Calculated properties

Calculations on C8H20Cl2CoN4O4 [P-1] with r²SCAN+rVV10 yield a shortest H–O bond length of 0.98 angstrom, a shortest H–C bond length of 1.08 angstrom, a shortest N–C bond length of 1.28 angstrom, a shortest H–Cl bond length of 2.07 angstrom and a shortest N–Co bond length of 2.12 angstrom. With HSE06, we obtain for RaPb2O2Te [P21/m] a calculated smallest direct band-gap energy E$_g$,dir of 2.36 eV, a calculated energy gap including spin-orbit interaction of 1.96 eV and a calculated lowest direct bandgap including spin-orbit interaction of 2.17 eV.